ordered Ge0.2Si0.8 (R3m, no. 160), under uniaxial strain of +3% in the [11-20] direction, other dimensions fixed by Tersoff (force field) → energy relative to the unstrained cell 9.799 meV/atom, uniaxial stress, positive in tension 5.019 GPa
Se1 Te11 (C2, no. 5), (001) biaxial strain, ε = +2% by GGA-PBEsol (remark: doubtful) → energy relative to the unstrained cell 4.868 meV/atom
cubic Li3Bi, (001) biaxial strain, ε = +2.4% by GGA-PBE → energy relative to the unstrained cell 2.325 meV/atom, mean in-plane stress, positive in tension 0.782 GPa
Ge5 Si1 (Imm2, no. 44), (001) biaxial strain, ε = +1.5% by LDA → energy relative to the unstrained cell 4.275 meV/atom, mean in-plane stress, positive in tension 2.098 GPa
PdPtTe2 (P-3m1), -1.2% uniaxial strain along [1-100] by PET-OMAD-S (machine-learned potential) → energy relative to the unstrained cell 0.629 meV/atom, uniaxial stress, positive in tension -0.717 GPa
LaRu3As2 (P6/mmm), +1.6% biaxial strain in the (0001) plane by GGA-PBEsol (remark: doubtful) → energy relative to the unstrained cell 6.325 meV/atom
Ag1 Cu1 (P4/mmm, no. 123), -3% uniaxial strain parallel to [001] by r²SCAN (remark: doubtful: the k-mesh, or the interpolation on it, may be too coarse) → energy relative to the unstrained cell 2.659 meV/atom, uniaxial stress, positive in tension -1.164 GPa
Ti2IrCo2Al (Amm2), +1.5% biaxial strain in the (100) plane by PET-OMat-S (machine-learned potential) → energy relative to the unstrained cell 3.462 meV/atom, mean in-plane stress, positive in tension 2.627 GPa
ZnCl2, sheet, -2% biaxial strain in its plane by revPBE+D3(BJ) → energy relative to the unstrained cell 6.323 meV/atom, mean in-plane stress, positive in tension -1.309 N/m
rock-salt InN (Fm-3m), +1.5% uniaxial strain along [001] by SCAN → energy relative to the unstrained cell 1.579 meV/atom, uniaxial stress, positive in tension 2.880 GPa
La1 Na1 O6 Zr2 (I-42m, no. 121), (001) biaxial strain, ε = -1.5% by SevenNet-0 (machine-learned potential) → energy relative to the unstrained cell 5.058 meV/atom, mean in-plane stress, positive in tension -3.927 GPa
Ag7 Li1 (Fm-3m, no. 225), applied [001]–[110] shear of +3% by GGA-PBEsol → energy relative to the unstrained cell 2.785 meV/atom, shear stress 1.764 GPa
O2 Sn1 Sr1 (P21/m, no. 11), applied [001]–[010] shear of +1.5% by GGA-PBEsol → energy relative to the unstrained cell 0.447 meV/atom, shear stress 0.460 GPa, hole mass (harmonic mean over directions) 2.955 m_e
C1 In2 S1 (P3m1, no. 156), +2% equibiaxial strain in (0001), other strain components zero by GGA-PBEsol → energy relative to the unstrained cell 9.217 meV/atom, mean in-plane stress, positive in tension 3.554 GPa
S5 Se3 Sn3 Ti1 (P3m1, no. 156), +1.2% uniaxial strain parallel to [1-100] by PET-OMAD-S+D3(BJ) (machine-learned potential) → energy relative to the unstrained cell 1.054 meV/atom, uniaxial stress, positive in tension 1.293 GPa
ordered W0.5Mo0.5S2, ultrathin sheet, biaxial in-plane strain ε = +1.5% by PET-OMat-S (machine-learned potential) → energy relative to the unstrained cell 6.220 meV/atom, mean in-plane stress, positive in tension 2.232 N/m
ordered Sn0.25Ge0.25Si0.5O2 (Cmmm, no. 65), (001) biaxial strain, ε = -1.6% by MACE-MPA-0 (machine-learned potential) → energy relative to the unstrained cell 6.366 meV/atom, mean in-plane stress, positive in tension -6.922 GPa
Co1 Ni1 Pd1 Ru1 (Pmmm, no. 47), +3% equibiaxial strain in (001), other strain components zero by PET-OMat-S (machine-learned potential) → energy relative to the unstrained cell 27.82 meV/atom, mean in-plane stress, positive in tension 10.74 GPa
ordered Sc0.75Al0.25N (Pm, no. 6), -3% equibiaxial strain in (010), other strain components zero by GGA-PBE (remark: doubtful) → energy relative to the unstrained cell 26.54 meV/atom
Pb7 S6 Se1 (C2/m, no. 12), -1% uniaxial strain parallel to [001] by GGA-PBE → energy relative to the unstrained cell 0.463 meV/atom, uniaxial stress, positive in tension -0.510 GPa
Al1 Mg1 (R-3m, no. 166), under uniaxial strain of +1.5% in the [1-100] direction, other dimensions fixed by EAM (force field) → energy relative to the unstrained cell 1.050 meV/atom, uniaxial stress, positive in tension 1.165 GPa
γ-InSe (R3m, no. 160), -3% uniaxial strain parallel to [0001] by SevenNet-0+D3(BJ) (machine-learned potential) → energy relative to the unstrained cell 2.826 meV/atom, uniaxial stress, positive in tension -1.243 GPa
Co7Ni (Pmm2), +1.5% biaxial strain in the (001) plane by MEAM (force field) → energy relative to the unstrained cell 5.220 meV/atom, mean in-plane stress, positive in tension 4.945 GPa
Cr1 O3 (Ama2, no. 40), +2% uniaxial strain parallel to [100] by PBE+D3(BJ) → energy relative to the unstrained cell 1.488 meV/atom, uniaxial stress, positive in tension 1.818 GPa
Mo1 Se8 Ti1 Zr2 (P2/m, no. 10), -3% uniaxial strain parallel to [010] by PBE+D3(BJ) → energy relative to the unstrained cell 6.587 meV/atom, uniaxial stress, positive in tension -3.276 GPa
ordered Sn0.5Si0.5O2 (P21, no. 4), +1% equibiaxial strain in (010), other strain components zero by rigid-ion Morse (force field) (remark: doubtful: it relaxed to a cell whose proportions differ from the given one's by over 8%) → energy relative to the unstrained cell 0.392 meV/atom, mean in-plane stress, positive in tension 0.398 GPa
Cd1 N1 Sb1 Si1 (P3m1, no. 156), +0.75% uniaxial strain parallel to [1-100] by GGA-PBE → energy relative to the unstrained cell 0.317 meV/atom, uniaxial stress, positive in tension 0.703 GPa
La2Y2Lu2O9 (P3m1), -1.2% uniaxial strain along [0001] by r²SCAN → energy relative to the unstrained cell 0.715 meV/atom, uniaxial stress, positive in tension -1.357 GPa
Ag3 Li1 (P63/mmc, no. 194), (0001) biaxial strain, ε = +1% by LDA (VWN) (remark: doubtful: it includes the strain energy of another functional's geometry) → energy relative to the unstrained cell 5.651 meV/atom
Mn2 Ni1 O3 (P-3m1, no. 164), -0.8% uniaxial strain parallel to [0001] by rigid-ion Morse (force field) → energy relative to the unstrained cell 0.450 meV/atom, uniaxial stress, positive in tension -1.744 GPa
HfZr2TiO8 (C222), +4.5% shear strain between [010] and [100] by PET-OMat-S (machine-learned potential) → energy relative to the unstrained cell 2.580 meV/atom, shear stress 1.304 GPa
Ag2 O2 Pb1 (C2/c, no. 15), (001) biaxial strain, ε = -1.5% by r²SCAN → energy relative to the unstrained cell 1.365 meV/atom, mean in-plane stress, positive in tension -0.698 GPa